Simulation summary

Calculations on the (100) surface plane of MgY4In3 (I4/mmm) (10.5 Å slab) with hybrid DFT (HSE06) yield a density of states within about 0.2 eV of the Fermi energy of 0.581 states/eV per atom.
Calculations on the (110) surface of MnP-type IrSi (Pnma) (7.0 Å film) with hybrid DFT (HSE06) yield a density of states within about 0.2 eV of the Fermi energy of 0.302 states/eV per atom.
Calculations on the (110) surface plane of MgScNiCu (F-43m) (8.8 Å slab) with DFT (r2SCAN) yield a density of states within about 0.2 eV of the Fermi energy of 0.646 states/eV per atom.
With hybrid DFT (HSE06), we obtain for the (110) surface plane of La4AgIn (P4/mmm) (8.3 Å slab) a density of states within about 0.2 eV of the Fermi energy of 1.013 states/eV per atom.